1. Ba2PbP2 in Cmc21: r2SCAN+D3(BJ) (remark: doubtful: it includes the strain energy of another functional's geometry) enthalpy of formation -0.94 eV per atom
2. CaRh2 in Fd-3m, pressurized to 7.5 GPa: PBE (remark: without LO-TO splitting) maximum zone-center phonon frequency (no LO-TO splitting) 286 cm-1
3. In3Ga2Al2P7 in R3m, ε_biax = +2.4% in the (10-10) plane, all other strains zero: LDA hole effective mass mh* harmonically averaged over directions 0.192 m0, ΔE vs. the undeformed cell 14.20 meV/atom, mean in-plane normal stress in the tension-positive convention 4.173 GPa
4. Ni2WMoO8 in C2/m: PBE+U calculated band gap on the k-point mesh, which may exceed the true gap (0 if below 0.1 eV) 3.31 eV